HSE run on tetragonal Si₃C₂Ge (space group I4̄m2, No. 119), biaxial ε_∥ = +3%, (100) plane (remark: doubtful) finished: strain energy = 16.08 meV/atom
DFT-LDA run on orthorhombic GeS (space group Pmn2₁, No. 31) (remark: doubtful; without LO-TO splitting) finished: highest-frequency Γ mode without LO–TO splitting = 190 cm-1